{"compound": "Ir₂Co₂NiAl₅(110)", "space_group": "P2/m, monoclinic", "system": "7.9 Å film", "method": "BEEF-vdW", "density of states within about 0.2 eV of the Fermi level [states/eV per atom]": 0.605}